DFT results

r2SCAN+U predicts that CaCrLa2O6 (P-1) has a theoretical least direct gap of 0.94 eV.
HSE06 hybrid DFT predicts that CsI4KMn (P21/m) has a theoretical least direct gap of 4.47 eV and a theoretical band gap with spin-orbit coupling of 4.28 eV.
GW (G₀W₀@r2SCAN) predicts that alpha-HIO3 has a theoretical least direct gap of 5.28 eV, a quasiparticle weight at valence top of 0.77, a quasiparticle weight at conduction bottom of 0.81, a theoretical band gap with spin-orbit coupling of 5.02 eV and a theoretical least direct gap with spin-orbit coupling of 5.09 eV.
HSE06 hybrid DFT predicts that F6MnRa (R-3m) has a theoretical least direct gap of 5.36 eV and a theoretical band gap with spin-orbit coupling of 5.36 eV.
HSE06 hybrid DFT gives FeO6SbSr2 (I4/m) a theoretical least direct gap of 3.59 eV and a theoretical band gap with spin-orbit coupling of 3.46 eV.
HSE06 hybrid DFT gives C9H11NO6S (P-1) a theoretical least direct gap of 3.16 eV and a theoretical band gap with spin-orbit coupling of 3.07 eV.
r2SCAN+rVV10 gives C18H10Cl2N2O (P-1) a theoretical least direct gap of 3.07 eV.
HSE06 hybrid DFT predicts that B3BeLiO8Sr2 (P21/c) has a theoretical least direct gap of 6.64 eV and a theoretical band gap with spin-orbit coupling of 6.58 eV.
HSE06 hybrid DFT predicts that CsCeTe2 (R-3m) has a theoretical least direct gap of 2.34 eV.
HSE06 hybrid DFT predicts that ZrNiIrAl (F-43m) has a theoretical least direct gap of 1.28 eV.
HSE06 hybrid DFT predicts that La2Cu2O5 (Pbam) has a theoretical least direct gap of 3.27 eV.
HSE06 hybrid DFT gives CaCuO8Pu2 (Cmmm) a theoretical least direct gap of 2.24 eV.
HSE06 hybrid DFT gives BrCeO4Ta (C2/m) a theoretical least direct gap of 1.75 eV, a theoretical band gap with spin-orbit coupling of 1.59 eV and a theoretical least direct gap with spin-orbit coupling of 1.65 eV.
HSE06 hybrid DFT gives HLaS (P63/mmc) a theoretical least direct gap of 3.15 eV and a theoretical band gap with spin-orbit coupling of 3.15 eV.
r2SCAN meta-GGA gives O10TeV2Zn3 (P21/c) a theoretical least direct gap of 3.13 eV and a theoretical band gap with spin-orbit coupling of 3.12 eV. As measured, O10TeV2Zn3 (monoclinic) has a band gap of 2.96 eV.
r2SCAN meta-GGA predicts that O12Sc2Se4Zn (Pc) has a theoretical least direct gap of 4.58 eV.